Compound; Space group; System; Theory; Remark; Magnetic moment [μB per atom]
MoOS(110) surface; F-43m; 7.8 Å thin film; DFT (PBE); doubtful: the cells may differ in a second way, such as a distortion that only some of them made, so their differences needn't come from the stated change; 0.20
C38-type AlMnGe(100) surface; -; 7.7 Å thin film; optB86b-vdW; -; 0.76
Cr2IBr5; -; 2D sheet; DFT (PBEsol); -; 0.75
CoCu3 intermetallic; C2/c; -; DFT (PBE); -; 0.38
CoPt2Ni3; C2/m; (100) surface, 6.4 Å film; DFT (PBE); -; 0.83
rhombohedral CrBr3; -; 2D sheet, 2L; rev-vdW-DF2; -; 0.75
Fe6PbBi intermetallic; P-6m2; -; DFT (PBEsol); -; 1.84
calcium cobalt arsenide (CaCo2As2); I4/mmm; (100) facet, 6.0 Å thin film; DFT (PBE); -; 0.00
Cu; -; thin film exposing the (001) face, ca. 7 Å thick, outermost copper exchanged for cobalt; DFT (PBEsol); -; 0.92
WMn; Cmmm; (010) surface, 12.8 Å film; DFT (PBEsol); -; 0.63
Heusler MnCo2Ti; Fm-3m; -; r2SCAN meta-GGA; doubtful; 1.25
Fe5CoNi2 intermetallic; Cmm2; (010) facet, 9.6 Å thin film; r2SCAN meta-GGA; -; 2.15